Computed values

According to HSE06-D3(BJ)//r2SCAN+rVV10, the reaction N-H* + SnCl4 → N-SnCl3* + HCl on amorphous Si2N2O with 1.7 NH2, 3.4 OH and 3.4 NH per nm² (1.18 nm² cell) (remark: r2SCAN+rVV10 missed its lab check on barriers; a higher saddle may lie on the way; its edge-sharing tetrahedra may be unusually reactive; one patch of a glass that a learned potential made; the slab has a lower form) has a barrier height measured from the adsorbed state of 0.88 eV and a ΔE_TS (vs. separated reactants) of -0.49 eV.
According to r2SCAN+rVV10, the reaction H(g) + H* → H2(g) (abstraction by a radical) at a surface Si atom on H-covered Si(001)-2×1, strained by +3.0% in its plane (2.51 nm² cell) (remark: this method missed its lab check on barriers; no saddle was found) has an E_a (relative to the path's starting point) of 0.00 eV.